When a 5-atom Al cluster on hydroxylated monoclinic HfO2(-111), with 2.3 terminal OH and 2.3 bridging OH per nm² (lowest form found, unreacted with the surface) is calculated with r²SCAN+rVV10 (remark: this method missed its lab check; rests on an intact structure that is metastable against reacting with the surface), the energy required to break up into separate 3- and 2-atom clusters on the surface is 1.44 eV.
We ran ωB97M-V//r²SCAN+rVV10 on the reaction O-Sn(tBu)(NMe2)2* + H2O → O-Sn(tBu)(NMe2)(OH)* + HNMe2 (co-reactant's ligand exchange; following O-H* + Sn(tBu)(NMe2)3 → O-Sn(tBu)(NMe2)2* + HNMe2; the grafted Sn is bonded to one O and one OH of the surface) on hydroxylated (010) surface of β-Ga₂O₃ with terminal and bridging OH densities of 5.8 and 5.8 nm⁻², respectively (1.37 nm² surface cell) (remark: not checked against measurements) and found that its E_ads before reaction (negative = bound) is -0.77 eV, its energy of reaction between isolated reactants and isolated products is 0.25 eV, its energy of the separated products relative to the separated reactants, at the best site found is -0.46 eV, its energy of reaction from isolated reactants to adsorbed products, before any product desorbs is -0.08 eV and its energy of desorption of the gaseous product is 0.33 eV.
When Al(CH₃) adsorbed on Ir(100) (surface cell area 1.19 nm²) is calculated with r²SCAN+rVV10//rev-vdW-DF2 (remark: not checked against measurements; lies above a mixture of thinner and denser layers in rev-vdW-DF2), the average formation energy per adsorbate at a coverage of 3.4 nm⁻², relative to bulk Al and gas-phase CH₄ and H₂ is -2.53 eV and the average formation energy per adsorbate at a coverage of 5.0 nm⁻², relative to bulk Al and gas-phase CH₄ and H₂ is -2.57 eV.
We ran ωB97M-V/SMD//B3LYP-D4 on HF₂⁻ + NH₄⁺ cleavage of the Si-O bond, borosilicate glass cluster model Si(OH)₃-OB(OH)₂, in water (with 3 extra water molecules treated explicitly, 1 mol L⁻¹ preassembled etchant, via an associative pathway) (remark: this method missed its lab check) and found that its ΔGRC relative to isolated reactants (T = 25 °C) is 8.4 kJ/mol, its free energy of the Si–F bond-forming transition state TS1 relative to the isolated reactants at 25 °C is 37.6 kJ/mol, its Gibbs free energy of the first intermediate (adduct) relative to the separated reactants at 25 °C is 23.3 kJ/mol, its Gibbs energy ΔG at 25 °C of transition state 2 (2 hydrogen transfers) referenced to infinitely separated reactants is 37.7 kJ/mol, its Gibbs free energy of the second intermediate (adduct) relative to the separated reactants at 25 °C is 27.2 kJ/mol and its free energy of the third transition state (Si-O bond breaking) with respect to the isolated reactants at 25 °C is 30.4 kJ/mol.
When C2 adsorbed on the Ru/Si-terminated (110) facet of RuSi with CsCl-type structure at an Si precoverage of 12.3 per nm² (surface cell area 0.97 nm²) is calculated with rev-vdW-DF2 (remark: the surface itself rearranges), the nearest surface Si distance from adsorbate C is 1.89 angstrom and the r(C–C) within the adsorbate is 1.37 angstrom.
When the reaction CH3CH(CH3)OH* → CH3CH(CH3)O* + H* on Ru(0001) precovered with 1.3 dmbd per nm² (1.59 nm² cell, dmbd: 2,3-dimethylbutadiene) is calculated with harmonic transition-state theory on rev-vdW-DF2 (remark: this method missed its lab check on clean surfaces' barriers; any barrier to entering the layer is left out; may be too fast, as any rise to the separated fragments isn't counted), the log10 of the reactive uptake coefficient at 300 °C, excluding site blocking by the layer is -0.3.
When perovskite BaTiO₃ with 1 Bi_Ba and 1 Li_Ba substitutions in 8 formula units (most stable ordering found, relaxed to zero stress, space group P4mm, pc axes ordered a ≤ b ≤ c, single domain at 0 K, clamped lattice) is calculated with DFT (PBEsol) (remark: the same calculation in r2SCAN+rVV10 missed its lab check; the cell is polar, so this may be a frozen ferroelectric's response), the average static permittivity ⟨εs⟩ is 115, the total (electronic + ionic) dielectric constant along a is 163, the total (electronic + ionic) dielectric constant along b is 163 and the c-axis static dielectric constant is 19.1.
We ran r2SCAN meta-GGA on Sc diffusion by exchange with a vacancy in NiAl in Pm3̄m (Ni-substitutional, in a pair with V_Ni, rich limits at Δμi = 0 or zero vacancy formation energy, whichever is reached first, without other compounds) (remark: this method missed its lab check; an upper bound; diffusion in real samples may be far faster) and found that its Ea for diffusion, equilibrium cv, Ni-rich is 3.71 eV and its Ea for diffusion, equilibrium cv, Al-rich is 2.65 eV.